Computed values

Formula  System  Theory  Remark  Result
initially bare Rh(111), after adsorbing 5.4 N per nm²  0.75 nm² cell  r²SCAN+rVV10  r2SCAN+rVV10's magnetism here may be an artefact  mean Bader charge (added N bonded to 3 Rh, in an hcp hollow) -0.68 e; mean N-Rh bond length (added N bonded to 3 Rh, in an hcp hollow) 1.886 Å
TiO2-terminated (001) surface of tetragonal SrTiO3, bare before adsorbing 14.9 HF per nm²  simulation cell with a 1.21 nm² cross-section parallel to the surface  r²SCAN+rVV10  a rebuilt layer, which a real surface needn't reach  Bader charge state (average net charge) of newly added H attached to 1 O 0.63 e; mean H-O bond length for added H bonded to 1 O 0.972 Å
GaN(10-10), with one NH2 on each top Ga and one H on each top N, after adsorbing 4.1 HF per nm²  0.99 nm² cell  r²SCAN+rVV10  -  Bader charge state (average net charge) of newly added F attached to 1 Ga -0.79 e; mean F-Ga bond length for added F bonded to 1 Ga 1.844 Å
initially clean m-ZrO2(001) with 2.8 HBr/nm² adsorbed (rearranged structure)  simulation cell with a 1.07 nm² cross-section parallel to the surface  r²SCAN+rVV10  a rebuilt layer, which a real surface needn't reach  Bader charge state (average net charge) of newly added H attached to 1 O 0.62 e; mean H-O bond length for added H bonded to 1 O 0.975 Å
initially bare ZrN(100), after adsorbing 28.6 H per nm²  0.84 nm² cell  r²SCAN+rVV10  a rebuilt layer, which a real surface needn't reach  Bader charge state (average net charge) of newly added H attached to 2 Zr -0.50 e; mean H-Zr bond length for added H bonded to 2 Zr 1.979 Å